Simulation summary

monoclinic Ca-Ag-Ga compound CaAg$_{2}$Ga$_{4}$ (C2/m, monoclinic) by DFT-r2SCAN → DOS(E$_{F}$) 0.35 per eV per atom
tetragonal YbFeNiGe$_{2}$ (ytterbium iron nickel germanide) (I$\bar{4}$m2, tetragonal) by DFT-r2SCAN → DOS(E$_{F}$) 0.92 per eV per atom
orthorhombic Ca-Ir-Sn compound CaIrSn (Pnma, orthorhombic) by DFT-r2SCAN → DOS(E$_{F}$) 0.52 per eV per atom
orthorhombic Sr$_{2}$Cu$_{3}$P$_{4}$ (strontium copper phosphide) (Ibam, orthorhombic) by DFT-r2SCAN → DOS(E$_{F}$) 0.24 per eV per atom